DFT results

compound, symmetry, case, functional, result
Mg3Cd3Se5Te, P3m1, -, LAK, computed electronic band gap 1.26 eV
ZrNi2Ag3, P6/mmm, -, r2SCAN+rVV10, N(E) within ~0.2 eV of E_F 0.598 states/eV per atom
Zr2Pd4HgAu, Cmmm, -, HSE06 hybrid DFT, "N(E) within ~0.4 eV of E_F 0.284 states/eV per atom; shear modulus (VRH average) 67.46 GPa; Young's modulus (Voigt–Reuss–Hill average) 178.3 GPa; maximum zone-centre vibrational frequency of the computational cell 207.8 cm⁻¹; E_mix (ref. ZrPd2Au and ZrPd2Hg, both I4/mmm) -0.510 meV atom⁻¹; isotropic Poisson ratio (VRH) 0.322"
Sr2SeH2, I4/mmm, on the lattice of Sr2TeH2, HSE06 hybrid DFT, computed min. direct gap 3.258 eV